Calculated properties

1. CaLaBi6 in P4/mmm: r2SCAN+rVV10 density of states at the Fermi energy 0.48 per eV per atom
2. ScZrNiIr in F-43m: DFT-r2SCAN density of states at the Fermi energy 0.70 per eV per atom